DFT results

When the recoil ejection of Cl from the surface of Mo(110), with half a layer of O in threefold hollows (2×1), then modified (added Cl: 3.6 per nm²) (outermost surface Cl, 3-fold coordinated to Mo, one run after a 4.289 eV kick straight out along the normal, lateral cell area 1.12 nm², 0 K) is calculated with r2SCAN molecular dynamics, the rise of the Cl (at 10.69 fs) is 0.50 Å, the rise of the Cl (at 23.83 fs) is 1.03 Å, the rise of the Cl (at 40.06 fs) is 1.56 Å, the rise of the Cl (at 58.06 fs) is 2.03 Å and the rise of the Cl (at 82.06 fs) is 2.54 Å.